LAK with a full core hole on r2SCAN geometries run on a-InGaO (In:Ga = 1:1), O atom (neighbours Ga at 1.90 Å (which has 4 O), Ga at 1.96 Å (4 O), In at 2.27 Å (5 O), In at 2.32 Å (5 O); 2.5 Å from the defect) at an O vacancy (charge +2; the missing O was bonded to 1 In and 2 Ga; nearest metals In at 2.1 Å, Ga at 2.2 Å, Ga at 2.3 Å, Ga at 2.7 Å and Ga at 3.2 Å), smeared by 1 eV, energy axis anchored to the peak position measured for ZnO (remark: not checked against measurements; a learned potential made the glass; includes a lasting rearrangement of the glass) finished: peak cross-section of the O K-edge absorption (1st of 2 peaks) = 1.13 Mb, peak cross-section of the O K-edge absorption (2nd of 2 peaks) = 0.82 Mb
LAK with a full core hole on r2SCAN geometries run on amorphous form of InGaZnO4, O atom (neighbours Ga at 1.86 Å (which has 4 O), Ga at 1.92 Å (5 O), Zn at 2.20 Å (5 O), In at 2.22 Å (6 O)), defect-free quenched configuration #3, spectral broadening 1 eV, measured ZnO peak used as the energy calibration standard (remark: not checked against measurements; a learned potential made the glass) finished: peak cross-section of the O K-edge absorption (1st of 3 peaks) = 1.40 Mb, peak cross-section of the O K-edge absorption (2nd of 3 peaks) = 0.90 Mb, peak cross-section of the O K-edge absorption (3rd of 3 peaks) = 0.43 Mb
r2SCAN with a full core hole run on amorphous mixed oxide of indium, gallium and zinc in the atomic proportions 2:1:2, O atom (neighbours Ga at 1.82 Å (which has 4 O), Zn at 1.88 Å (4 O), In at 2.13 Å (6 O)), defect-free quenched configuration #2, spectral broadening 1 eV, measured ZnO peak used as the energy calibration standard (remark: not checked against measurements; a learned potential made the glass) finished: peak cross-section of the O K-edge absorption (1st of 2 peaks) = 1.12 Mb, peak cross-section of the O K-edge absorption (2nd of 2 peaks) = 1.04 Mb
LAK with a full core hole on r2SCAN geometries run on amorphous mixed oxide of indium, gallium and zinc in the atomic proportions 2:2:1, O atom (neighbours Ga at 1.87 Å (which has 4 O), Ga at 1.95 Å (5 O), In at 2.16 Å (5 O), Zn at 2.24 Å (6 O)), defect-free quenched configuration #3, spectral broadening 1 eV, measured ZnO peak used as the energy calibration standard (remark: not checked against measurements; a learned potential made the glass) finished: peak cross-section of the O K-edge absorption (1st of 3 peaks) = 1.25 Mb, peak cross-section of the O K-edge absorption (2nd of 3 peaks) = 0.76 Mb, peak cross-section of the O K-edge absorption (3rd of 3 peaks) = 0.37 Mb
r2SCAN with a full core hole run on amorphous mixed oxide of indium, gallium and zinc in the atomic proportions 2:1:1, O atom (neighbours Zn at 1.90 Å (which has 4 O), Ga at 1.97 Å (5 O), In at 2.05 Å (6 O)), defect-free quenched configuration #3, spectral broadening 1 eV, measured ZnO peak used as the energy calibration standard (remark: not checked against measurements; a learned potential made the glass) finished: peak cross-section of the O K-edge absorption (1st of 4 peaks) = 0.92 Mb, peak cross-section of the O K-edge absorption (2nd of 4 peaks) = 0.65 Mb, peak cross-section of the O K-edge absorption (3rd of 4 peaks) = 0.61 Mb, peak cross-section of the O K-edge absorption (4th of 4 peaks) = 0.60 Mb
LAK with a full core hole on r2SCAN geometries run on amorphous mixed oxide of indium, gallium and zinc in the atomic proportions 3:1:2, O atom (neighbours Ga at 1.84 Å (which has 4 O), Zn at 1.96 Å (4 O), In at 2.16 Å (6 O)), defect-free, quenched sample 1, rearranged to a lower-energy structure, broadened by 1 eV, energy axis aligned to the experimental ZnO peak (remark: not checked against measurements; a learned potential made the glass) finished: peak cross-section of the O K-edge absorption (1st of 3 peaks) = 0.74 Mb, peak cross-section of the O K-edge absorption (2nd of 3 peaks) = 1.01 Mb, peak cross-section of the O K-edge absorption (3rd of 3 peaks) = 0.38 Mb
r2SCAN with a full core hole run on amorphous mixed oxide of indium, gallium and zinc in the atomic proportions 1:1:2, O atom (neighbours Zn at 1.91 Å (which has 4 O), Zn at 1.98 Å (4 O), In at 2.04 Å (4 O), In at 2.32 Å (6 O)), defect-free quenched configuration #4, spectral broadening 1 eV, measured ZnO peak used as the energy calibration standard (remark: not checked against measurements; a learned potential made the glass) finished: peak cross-section of the O K-edge absorption (1st of 3 peaks) = 0.89 Mb, peak cross-section of the O K-edge absorption (2nd of 3 peaks) = 0.96 Mb, peak cross-section of the O K-edge absorption (3rd of 3 peaks) = 0.51 Mb
LAK with a full core hole on r2SCAN geometries run on amorphous mixed oxide of indium, gallium and zinc in the atomic proportions 4:2:3, O atom (neighbours Ga at 1.84 Å (which has 4 O), In at 2.10 Å (5 O), In at 2.13 Å (5 O)), defect-free quenched configuration #2, spectral broadening 1 eV, measured ZnO peak used as the energy calibration standard (remark: not checked against measurements; a learned potential made the glass) finished: peak cross-section of the O K-edge absorption (1st of 3 peaks) = 0.72 Mb, peak cross-section of the O K-edge absorption (2nd of 3 peaks) = 0.60 Mb, peak cross-section of the O K-edge absorption (3rd of 3 peaks) = 0.87 Mb
r2SCAN with a full core hole run on a-InGaO (In:Ga = 3:1), O atom (neighbours In at 2.00 Å (which has 5 O), In at 2.07 Å (5 O), In at 2.10 Å (6 O)), defect-free quenched configuration #2, spectral broadening 1 eV, measured ZnO peak used as the energy calibration standard (remark: not checked against measurements; a learned potential made the glass) finished: peak cross-section of the O K-edge absorption (1st of 2 peaks) = 1.05 Mb, peak cross-section of the O K-edge absorption (2nd of 2 peaks) = 0.92 Mb
r2SCAN with half a core hole run on amorphous form of In2O3, O atom (neighbours In at 2.04 Å (which has 5 O), In at 2.24 Å (5 O), In at 2.26 Å (6 O), In at 2.29 Å (7 O); 2.7 Å from the defect) at an O vacancy (charge 0; the missing O was bonded to 4 In; nearest metals In at 1.6 Å, In at 1.8 Å, In at 2.4 Å, In at 2.5 Å and In at 3.7 Å), smeared by 1 eV, energy axis anchored to the peak position measured for ZnO (remark: not checked against measurements; a learned potential made the glass) finished: peak cross-section of the O K-edge absorption (1st of 4 peaks) = 1.16 Mb, peak cross-section of the O K-edge absorption (2nd of 4 peaks) = 0.79 Mb, peak cross-section of the O K-edge absorption (3rd of 4 peaks) = 0.78 Mb, peak cross-section of the O K-edge absorption (4th of 4 peaks) = 0.47 Mb
r2SCAN with a full core hole run on amorphous In-Ga-Zn oxide (In:Ga:Zn = 5:1:3), O atom (neighbours Ga at 1.82 Å (which has 4 O), In at 2.08 Å (5 O), In at 2.18 Å (6 O)), defect-free, quenched sample 3, 1 eV broadening, energy scale calibrated to ZnO's measured peak (remark: not checked against measurements; a learned potential made the glass) finished: peak cross-section of the O K-edge absorption (1st of 4 peaks) = 0.94 Mb, peak cross-section of the O K-edge absorption (2nd of 4 peaks) = 0.67 Mb, peak cross-section of the O K-edge absorption (3rd of 4 peaks) = 0.59 Mb, peak cross-section of the O K-edge absorption (4th of 4 peaks) = 0.47 Mb
r2SCAN with a full core hole run on a-InZnO (In:Zn = 1:3), O atom (neighbours Zn at 1.87 Å (which has 3 O), Zn at 2.06 Å (5 O), In at 2.09 Å (5 O), Zn at 2.13 Å (5 O); 2.45 Å from the defect) at an O vacancy (charge +2; the missing O was bonded to 1 In and 3 Zn; nearest metals Zn at 2.0 Å, Zn at 2.3 Å, In at 2.6 Å, Zn at 2.7 Å and Zn at 3.3 Å), smeared by 1 eV, energy axis anchored to the peak position measured for ZnO (remark: not checked against measurements; a learned potential made the glass) finished: peak cross-section of the O K-edge absorption (1st of 3 peaks) = 1.00 Mb, peak cross-section of the O K-edge absorption (2nd of 3 peaks) = 0.65 Mb, peak cross-section of the O K-edge absorption (3rd of 3 peaks) = 0.45 Mb
r2SCAN with a full core hole run on amorphous mixed oxide of indium, gallium and zinc in the atomic proportions 1:3:2, O atom (neighbours Ga at 1.85 Å (which has 4 O), Ga at 1.85 Å (4 O), Zn at 2.06 Å (4 O)), defect-free quenched configuration #4, spectral broadening 1 eV, measured ZnO peak used as the energy calibration standard (remark: not checked against measurements; a learned potential made the glass) finished: peak cross-section of the O K-edge absorption (1st of 3 peaks) = 1.12 Mb, peak cross-section of the O K-edge absorption (2nd of 3 peaks) = 1.05 Mb, peak cross-section of the O K-edge absorption (3rd of 3 peaks) = 0.39 Mb
r2SCAN with half a core hole run on amorphous mixed oxide of indium, gallium and zinc in the atomic proportions 3:1:1, O atom (neighbours Ga at 1.98 Å (which has 5 O), Zn at 1.99 Å (4 O), In at 2.08 Å (5 O), In at 2.20 Å (6 O)), defect-free quenched configuration #1, spectral broadening 1 eV, measured ZnO peak used as the energy calibration standard (remark: not checked against measurements; a learned potential made the glass) finished: peak cross-section of the O K-edge absorption (1st of 3 peaks) = 0.98 Mb, peak cross-section of the O K-edge absorption (2nd of 3 peaks) = 1.07 Mb, peak cross-section of the O K-edge absorption (3rd of 3 peaks) = 0.49 Mb
LAK with a full core hole on r2SCAN geometries run on amorphous mixed oxide of indium, gallium and zinc in the atomic proportions 1:2:1, O atom (neighbours Ga at 1.85 Å (which has 5 O), Ga at 1.86 Å (4 O), Zn at 1.90 Å (4 O)), defect-free quenched configuration #4, spectral broadening 1 eV, measured ZnO peak used as the energy calibration standard (remark: not checked against measurements; a learned potential made the glass) finished: peak cross-section of the O K-edge absorption (1st of 3 peaks) = 1.12 Mb, peak cross-section of the O K-edge absorption (2nd of 3 peaks) = 0.79 Mb, peak cross-section of the O K-edge absorption (3rd of 3 peaks) = 0.68 Mb
r2SCAN with a full core hole run on amorphous mixed oxide of indium, gallium and zinc in the atomic proportions 5:1:6, O atom (neighbours Zn at 1.88 Å (which has 4 O), Zn at 2.00 Å (5 O), In at 2.13 Å (7 O), Zn at 2.32 Å (5 O)), defect-free quenched configuration #1, spectral broadening 1 eV, measured ZnO peak used as the energy calibration standard (remark: not checked against measurements; a learned potential made the glass) finished: peak cross-section of the O K-edge absorption (1st of 3 peaks) = 0.94 Mb, peak cross-section of the O K-edge absorption (2nd of 3 peaks) = 0.76 Mb, peak cross-section of the O K-edge absorption (3rd of 3 peaks) = 0.53 Mb
r2SCAN with half a core hole run on amorphous In-Ga-Zn oxide (In:Ga:Zn = 1:1:4), mean spectrum of 8 random O atoms, defect-free, quenched sample 4, 1 eV broadening, energy scale calibrated to ZnO's measured peak (remark: not checked against measurements; a learned potential made the glass) finished: peak cross-section of the O K-edge absorption (the only peak) = 1.11 Mb
LAK with a full core hole on r2SCAN geometries run on amorphous Ga2O3, O atom (neighbours Ga at 1.76 Å (which has 4 O), Ga at 1.80 Å (4 O)), defect-free, quenched sample 3, 1 eV broadening, energy scale calibrated to ZnO's measured peak (remark: not checked against measurements; a learned potential made the glass) finished: peak cross-section of the O K-edge absorption (1st of 4 peaks) = 0.94 Mb, peak cross-section of the O K-edge absorption (2nd of 4 peaks) = 0.77 Mb, peak cross-section of the O K-edge absorption (3rd of 4 peaks) = 0.40 Mb, peak cross-section of the O K-edge absorption (4th of 4 peaks) = 0.41 Mb
r2SCAN with a full core hole run on a-InZnO (In:Zn = 1:1), O atom (neighbours Zn at 2.04 Å (which has 4 O), In at 2.15 Å (6 O), In at 2.18 Å (6 O), In at 2.41 Å (6 O)), defect-free quenched configuration #4, spectral broadening 1 eV, measured ZnO peak used as the energy calibration standard (remark: not checked against measurements; a learned potential made the glass) finished: peak cross-section of the O K-edge absorption (1st of 3 peaks) = 1.15 Mb, peak cross-section of the O K-edge absorption (2nd of 3 peaks) = 0.80 Mb, peak cross-section of the O K-edge absorption (3rd of 3 peaks) = 0.65 Mb
LAK with a full core hole on r2SCAN geometries run on amorphous mixed oxide of indium, gallium and zinc in the atomic proportions 10:1:1, O atom (neighbours Zn at 1.99 Å (which has 4 O), Zn at 2.07 Å (5 O), In at 2.13 Å (4 O), In at 2.16 Å (4 O); 2.43 Å from the defect) at an O vacancy (charge 0; the missing O was bonded to 4 In; nearest metals In at 2.0 Å, In at 2.0 Å, In at 2.5 Å, In at 3.0 Å and Zn at 3.4 Å), smeared by 1 eV, energy axis anchored to the peak position measured for ZnO (remark: not checked against measurements; a learned potential made the glass; it may ionize in a larger cell) finished: peak cross-section of the O K-edge absorption (1st of 3 peaks) = 0.91 Mb, peak cross-section of the O K-edge absorption (2nd of 3 peaks) = 0.88 Mb, peak cross-section of the O K-edge absorption (3rd of 3 peaks) = 0.52 Mb